cyclo[C(CH3)CCCHCH(O)]* + * → cyclo[C(CH2)CCCHCH(O)]* + H* over Ir(100)
functional: rev-vdW-DF2
r(C···H) of the scissile bond in the transition structure: 1.53 Å
ν‡ (magnitude of the imaginary frequency, fixed slab): 943 cm⁻¹
net Bader charge of the adsorbate at the transition state: -0.91 e
zero-point energy correction to the forward activation energy: -0.16 eV